Crystal & experimental value & Method & Formation energy per atom [eV/atom] \\
\hline
alunite (KAl$_{3}$(SO$_{4}$)$_{2}$(OH)$_{6}$) & formation enthalpy = -5169.7 kJ/mol (298.15 K) & rev-vdW-DF2 & -1.93 \\
chalcopyrite CuAlS$_{2}$ & - & HSEsol & -1.00 \\